compound	symmetry	theory	result	experiment
NaLaHf₂O₆	Fm3̄m, No. 225	r2SCAN+rVV10	enthalpy of formation -3.45 eV per atom	-
Ti4NiBe	P4/mmm	r2SCAN+rVV10	ρ 5.02 g/cm3; ΔE vs. competing phases 26 meV atom⁻¹; crystal binding energy relative to isolated atoms 4.92 eV per atom; electronic DOS g(E_F) 0.71 per eV per atom	-
TcAsP₃	P1̄, No. 2	r²SCAN	ρ 5.27 g/cm3; ΔE vs. competing phases 8 meV atom⁻¹; crystal binding energy relative to isolated atoms 4.27 eV per atom	-
Fe₅Pt₃	Cmmm, No. 65	r²SCAN	magnetization M 2.06 Bohr magnetons per atom	-
MgCuAs	Cmcm, No. 63	r²SCAN	ρ 5.10 g/cm3; ΔE vs. competing phases 80 meV atom⁻¹; crystal binding energy relative to isolated atoms 3.19 eV per atom; electronic DOS g(E_F) 0.30 per eV per atom	-
Mn8Co3Ni2Pd3	Pm-3m	r²SCAN	maximum magnetic moment on an individual atom 3.69 μ_B; magnetization 2.06 T; modulus of the electron spin polarization P(E_F) 44 %; energy by which FM order is favored over the best competing order 109.8 meV per magnetic atom	-
Rb₂S	P4₂/mnm, No. 136	r2SCAN+rVV10	ρ 2.43 g/cm3; crystal binding energy relative to isolated atoms 2.67 eV per atom	Rb2S (Fm-3m): cohesive energy 2.75 eV per atom (heats of formation); Rb2S (fluorite, Fm-3m): density 2.99 g/cm³ (X-ray)
Na3AlP2	Ibam	r2SCANh	theoretical bandgap energy 2.36 eV	-
SmRh₂	Fd3̄m, No. 227	GGA-PBE	ρ 10.73 g/cm3; ΔE vs. competing phases -99 meV atom⁻¹; electronic DOS g(E_F) 0.48 per eV per atom	-
RbKBiAs	P2₁2₁2₁, No. 19	r2SCAN+rVV10	modulus of rigidity (G) 9 GPa; Young's modulus 22 GPa	-
Li₆AgCl₈	Fm3̄m, No. 225	r²SCAN	magnetization M 0.07 Bohr magnetons per atom	-
ordered CN₂Te₀.₅S₀.₅	P2₁, No. 4	r2SCAN+D4	ρ 3.03 g/cm3; ΔE vs. competing phases 473 meV atom⁻¹	-